{"formula": "monoclinic gallia", "case": "calcium on the gallium site complexed with zinc on the gallium site, charge -1, spin 1/2, on the Ga site with 4 O at a mean 1.84 Å and the Ga site with 6 O at a mean 2.00 Å, about C1 symmetry, nucleus: Ga with 4 O at 1.83 to 1.87 Å, 3.43 Å from the atom with the most spin", "xc": "HSE06 hybrid DFT", "remark": "the isotropic part lacks core polarization", "principal ⁶⁹Ga hyperfine value (smallest in size) [MHz]": -14.3, "principal ⁶⁹Ga hyperfine value (middle in size) [MHz]": -15.1, "principal ⁶⁹Ga hyperfine value (largest in size) [MHz]": -15.6}
{"formula": "zinc blende Si0.5Ge0.5", "sg": "F-43m, No. 216", "case": "interstitial zinc atom, an ordered alloy, charge +1, spin 1/2, about Td symmetry", "xc": "DD-PBE0 on HSE06 geometries", "net spin on all the Ge atoms [electrons]": 0.34, "net spin on all the Si atoms [electrons]": 0.46, "net spin on all the Zn atoms [electrons]": 0.20}
{"formula": "HCHO* → HCO* + H* on Ru(0001) at a DMBD precoverage of 1.3 nm⁻²", "case": "1.59 nm² cell, dmbd: 2,3-dimethylbutadiene", "xc": "RPBE//rev-vdW-DF2", "activation barrier from the adsorbed reactant [eV]": 0.18}
{"formula": "Si:Hf0.5Zr0.5O2, monoclinic P21/c, with Si on 3.12% of cation sites and uncompensated V_O on 3.12% of O sites", "case": "stress-free, one quasi-random Zr16Hf15SiO62 cell", "xc": "DFT (PBEsol)", "remark": "not checked against measurements", "energy relative to the polar Pca21 phase [meV per formula unit]": -34.9}
{"formula": "gas-phase oxidative addition Rh(C2H4)Cp + PH3 → RhH(C2H4)(PH2)Cp", "xc": "PBE0-D3(BJ)//ωB97X-D3(BJ)", "remark": "the same calculation in ωB97M-V missed its lab check on transition metals' reaction enthalpies", "reaction enthalpy at 298 K [kJ/mol]": -135.9}
{"formula": "reaction Ti(N(CH3)2)2Cl2* → Ti(N(CH3)2)Cl2* + N(CH3)2* on Al-terminated Al3Ti(110) precovered with 7.1 CH3 per nm²", "case": "1.4 nm² cell", "xc": "r2SCAN+rVV10//rev-vdW-DF2", "remark": "the same calculation in rev-vdW-DF2 missed its lab check on clean surfaces' barriers; the layer has a lower arrangement that the search missed; the layer rearranges into a higher form than its reference, and a lower one may exist; the search may have missed a lower arrangement of the layer; the layer is metastable; only an estimate, as no saddle converged; it binds differently on the clean surface", "energy of the transition state less that on the clean surface, both relative to the gas [eV]": 4.04}
{"formula": "ferroelectric o-phase (Pca21) Hf0.5Zr0.5O2 (001) layer between two grounded N-terminated VN (111) contacts", "case": "8 cation planes thick, ordered alloy, rock-salt VN strained to fit the film, abrupt single-domain model, polarization counted from cubic fluorite", "xc": "LDA on r2SCAN+rVV10 geometries", "remark": "the same calculation in r2SCAN+rVV10 missed its lab check; an electrode reconstructed; sensitive to spin; includes any change in the interface's bonding", "change in the electron barrier on polarization switching (pointing away from the electrode minus toward it) [eV]": -1.40}
{"formula": "amorphous Ga-Zn oxide (Ga:Zn = 5:1)", "case": "O atom (bonded to 3 Ga; 3.53 Å from the defect) at an O vacancy (charge 0; the missing O was bonded to 3 Ga; nearest metals Ga at 1.2 Å, Ga at 1.7 Å, Ga at 2.6 Å, Ga at 3.1 Å and Ga at 3.1 Å)", "xc": "r2SCAN meta-GGA", "remark": "not checked against measurements; a learned potential made the glass; includes a lasting rearrangement of the glass; with the core hole its sign may differ", "initial-state O 1s binding-energy shift (relative to its element's mean in the defect-free film) [eV]": 0.54, "initial-state O 1s binding-energy shift (relative to the same atom without the defect) [eV]": 0.10}
{"formula": "isolated W adatom on one Cu layer pseudomorphic with Ir(111)", "xc": "r2SCAN+rVV10", "remark": "not checked against measurements; the adatom is metastable, as it's lower once it enters or rearranges the surface; it may sink or react before it hops; it's partly embedded in the top layer; the added element's arrangement is assumed", "hopping diffusion barrier in the easiest direction [eV]": 1.784, "barrier for exchange with a surface atom [eV]": 0.192}
{"formula": "intermediate in the gas-phase ligand metathesis WBr5 + TiCl4 → WBr4Cl + TiBrCl3", "case": "doublet, with both the old and the new bonds", "xc": "ωB97X-D3(BJ)", "entropy at 298 K and 1 bar relative to the separated reactants [J/(mol K)]": -183.3, "Br-Ti distance (additional bond between the two reactants) [Å]": 2.67, "Br-Ti Mayer bond order (additional bond between the two reactants)": 0.53, "total Hirshfeld charge on the first reactant's atoms [e]": 0.15, "net spin population on the first reactant's atoms": 0.99}
{"formula": "monoclinic HfO2", "sg": "P21/c", "case": "Tc on Hf's site, charge 0, spin 3/2, about C1 symmetry, nucleus: Tc with 6 O at 1.93 to 2.16 Å, part of the defect and with the most spin", "xc": "HSE06 hybrid DFT", "net spin on the atom (in its Voronoi cell) [electrons]": 2.452, "net s spin on the atom (in its PAW sphere) [electrons]": 0.010, "net p spin on the atom (in its PAW sphere) [electrons]": 0.009, "net d spin on the atom (in its PAW sphere) [electrons]": 2.316, "net f spin on the atom (in its PAW sphere) [electrons]": 0.002}
{"formula": "pristine (111) facet of Rh", "case": "ordered monolayer of the sulfonic acid C6H6O3S (R-SO3H → RSO3* + ½ H2, R = phenyl), 3.22 molecules per nm², 1 per cell", "xc": "optB88-vdW on rev-vdW-DF2 geometries", "remark": "not checked against measurements; noisy by about 0.05 eV", "work function of the uncoated surface [eV]": 5.47}
{"formula": "α-aluminium oxide", "sg": "R-3c, No. 167", "case": "nitrogen on the oxygen site complexed with an aluminum monovacancy, charge -1, C1 symmetry, local vibrational mode: the only one, mainly a stretch of O-N", "xc": "r2SCAN meta-GGA", "remark": "its lab check passed, but had no case like this; may lie within the host's longitudinal optical band", "isotope shift of the harmonic wavenumber (¹⁵N in place of ¹⁴N at the defect's N) [cm-1]": -6.3}
{"formula": "gallium(III) phosphide", "case": "ruthenium on the gallium site, charge -1, spin 1, about C3v symmetry, nucleus: Ga with 4 P at 2.37 to 2.38 Å, 3.73 Å from the atom with the most spin, mean of 3 alike", "xc": "PBEsol on HSE06 geometries", "remark": "the ground state is unsure; the isotropic part lacks core polarization", "isotropic ⁶⁹Ga hyperfine coupling a [MHz]": -8.76, "axial ⁶⁹Ga hyperfine coupling b (A∥ = a + 2b) [MHz]": -0.47}
{"formula": "(101) surface of α-cristobalite SiO2 with 4.9 Q³ silanols/nm²", "case": "band of the symmetric C-H stretch of CH3 bonded to O (2 modes per cell) at the reacting site after the step O-Hf(OMe)3* + H2S → O-Hf(OMe)2(SH)* + MeOH (earlier: Hf(OMe)4 monomer binds at O-H and loses OMe as MeOH), 1.6 nm² cell", "xc": "DFT (PBEsol)", "remark": "the product may have lower forms", "mean length of the stretching bonds [Å]": 1.106}
{"formula": "intermediate of the gas-phase ligand exchange TiCpCl3 + Al(CH3)3 → Ti(CH3)Cl3 + Al(CH3)2Cp", "case": "singlet, with both the old and the new bonds", "xc": "PW6B95-D3(BJ)//ωB97X-D3(BJ)", "remark": "not checked against measurements", "enthalpy at 298 K relative to the separated reactants [kJ/mol]": 99.0}
{"formula": "aluminium nitride", "case": "zinc on the aluminum site complexed with an aluminum monovacancy, charge 0, spin 1, about Cs symmetry", "xc": "PBEsol on HSE06 geometries", "remark": "the ground state is unsure; may be spin-contaminated", "net spin on all the Al atoms [electrons]": 0.04, "net spin on all the N atoms [electrons]": 1.98, "net spin on all the Zn atoms [electrons]": -0.03}
{"formula": "carborundum", "sg": "F-43m, No. 216", "case": "B_Si at the Si core of the Lomer edge dislocation, Burgers vector 1/2⟨110⟩, line along ⟨110⟩, glide plane (001), core structure: 5/7 ring, one defect per 12.3 Å of line", "xc": "r2SCAN meta-GGA", "remark": "the crystal between the cell's cores is strongly sheared", "distance from B to its nearest atom (at the core, charge +1) [Å]": 1.56, "Löwdin charge of B (at the core, charge +1) [e]": 0.12, "distance of its best site from the core's centre (charge +1) [Å]": 2.8, "excess Voronoi volume of its best site in the clean core (charge +1) [%]": 13.5}
{"formula": "InGaZnO4 in a low-density amorphous state at 4.75 g/cm³", "case": "O atom (bonded to 1 Ga and 2 Zn; 3.34 Å from the defect) at two interstitial H from a split H2 (charge 0; as one H on metal and a hydroxyl; the metals nearest to either H are In at 1.7 Å, Zn at 2.4 Å, Zn at 2.4 Å, In at 2.8 Å and Zn at 3.4 Å)", "xc": "LAK on r2SCAN geometries", "remark": "such values missed their lab check; a learned potential made the glass; the structure isn't a minimum in HSE06", "quadrupole coupling C_Q of ¹⁷O [MHz]": 4.72}
{"formula": "gaseous Mo(cod)(CO)3", "case": "name: tricarbonyl(1,5-cyclooctadiene)molybdenum", "xc": "G0W0@ωB97X-D3(BJ)//ωB97X-D3(BJ)", "remark": "not checked against measurements", "binding energy of occupied level 13 (counted from the highest, with levels of like energy grouped) [eV]": 14.7, "binding energy of occupied level 14 (counted from the highest, with levels of like energy grouped) [eV]": 14.8, "binding energy of occupied level 15 (counted from the highest, with levels of like energy grouped) [eV]": 15.2, "binding energy of occupied level 16 (counted from the highest, with levels of like energy grouped) [eV]": 15.9, "binding energy of occupied level 17 (counted from the highest, with levels of like energy grouped) [eV]": 16.9, "binding energy of occupied level 18 (counted from the highest, with levels of like energy grouped) [eV]": 17.5}
{"formula": "reaction Si3H8* + Cl* → SiH3SiH2SiH2* + HCl* on Si-terminated PtSi(011) (axes b < a < c) precovered with 6.3 Cl per nm²", "case": "1.58 nm² cell", "xc": "optB88-vdW//rev-vdW-DF2", "remark": "the same calculation in rev-vdW-DF2 missed its lab check on clean surfaces' barriers; the layer rearranges into a higher form than its reference, and a lower one may exist", "activation barrier from the separately adsorbed reactants [eV]": 1.80}
{"formula": "gaseous ReOF", "case": "name: fluorooxorhenium", "xc": "G0W0@ωB97X-D3(BJ)//ωB97X-D3(BJ)", "remark": "not checked against measurements", "binding energy of occupied level 7 (counted from the highest, with levels of like energy grouped) [eV]": 14.4, "binding energy of occupied level 8 (counted from the highest, with levels of like energy grouped) [eV]": 16.0, "binding energy of occupied level 9 (counted from the highest, with levels of like energy grouped) [eV]": 16.4, "binding energy of occupied level 10 (counted from the highest, with levels of like energy grouped) [eV]": 17.3, "binding energy of occupied level 11 (counted from the highest, with levels of like energy grouped) [eV]": 29.6, "binding energy of occupied level 12 (counted from the highest, with levels of like energy grouped) [eV]": 36.8}
{"formula": "C on O's site with added H near the interface of amorphous SiO2 on β-Ga2O3(-201)", "case": "3.2 Å into the β-Ga2O3 from interface 1", "xc": "HSE06 hybrid DFT", "remark": "one site in one model; not checked against measurements", "binding energy (positive if bound) relative to a free H atom (charge +1 before and after) [eV]": 3.62, "binding energy (positive if bound) relative to a free H atom (charge 0 before and after) [eV]": 3.20}
{"formula": "Cu replacing Ga near the interface of an amorphous SiO2 layer on amorphous InGaZnO4", "case": "2.8 Å into the amorphous InGaZnO4 from interface 1", "xc": "TASK", "remark": "one site in one model; a metastable level in HSE06; the glass itself may hold the carrier; includes a wider rearrangement of the stack", "transition level above valence band of amorphous InGaZnO4 (0/-1) [eV]": 0.30}